Calculated properties

[r2SCAN with HSE06 band edges] B1 AlN, titanium incorporated on the aluminum sublattice, defect formation energy minimized over growth conditions: formation energy in the +1 charge state with the Fermi level at the valence band maximum = -1.05 eV, formation energy in the 0 charge state with the Fermi level at the valence band maximum = 1.81 eV, formation energy in the -1 charge state with the Fermi level at the valence band maximum = 5.87 eV, formation energy in the -2 charge state with the Fermi level at the valence band maximum = 11.03 eV, formation energy in the -3 charge state with the Fermi level at the valence band maximum = 17.81 eV
[HSE06] Er(SeO3)Cl in Pnma, (101) surface, ending in O (out of SeO) over Se (out of SeO) and Cl, from the bulk band edges (remark: 4f levels left out): valence band maximum below the vacuum level = 8.6 eV
[r2SCAN] ScAl₂F₉ (scandium aluminum fluoride) in P3̄m1, (0001) surface plane, terminated by half a plane of F, with Al beneath: surface energy σ = 0.9 J/m2
[r2SCAN+rVV10 with HSE06 band edges] AgBi3Te5 in C2/m, Bi vacancy, site 4i at 0.03 0 0.29 (remark: further charges may be stable): E(+/3-) - E_VBM = 0.01 eV, E_CBM - E(+/3-) = 0.58 eV
[r2SCAN+rVV10 with HSE06 band edges] Mg₂HgTe₃ (magnesium mercury telluride) in Cc, mercury vacancy (remark: further charges may be stable): 0–0 transition energy for electron capture starting from charge state -1 = 1.07 eV, reorganization energy for electron capture by the q = -1 defect = 0.39 eV, average phonon energy for electron capture in charge state -1 = 22 meV, lower bound on the HR factor for electron capture at charge -1 = 17.6, classical energy barrier to non-radiative electron capture by the defect in charge state -1 = 0.29 eV, peak emission energy Eem for electron capture at charge -1 (if radiative) = 0.68 eV
[HSE06] Ca5Si2O8(CO3) in P21/c, (010) surface, ending in half a plane of Ca4O2 over CaO2, CaO4, O2C, SiO, Ca2Si2O2, SiO, O2C, CaO4, CaO2, Ca4O2 and CaO2, from the bulk band edges: valence band maximum below the vacuum level = 5.8 eV
[r2SCAN+rVV10 with HSE06 band edges] MgCdZn2Se4 in I-42m, Mg vacancy, in the growth that favours it most (remark: further charges may be stable): energy of defect formation with the Fermi level at the gap centre = 1.48 eV
[r2SCAN with HSE06 band edges] smithsonite (ZnCO₃), sulfur incorporated on the oxygen sublattice (remark: further charges may be stable): 0–0 transition energy for electron capture starting from charge state +1 = 4.57 eV, reorganization energy for electron capture by the q = +1 defect = 0.80 eV, average phonon energy for electron capture in charge state +1 = 90 meV, lower bound on the HR factor for electron capture at charge +1 = 8.9, classical energy barrier to non-radiative electron capture by the defect in charge state +1 = 4.41 eV, peak emission energy Eem for electron capture at charge +1 (if radiative) = 3.77 eV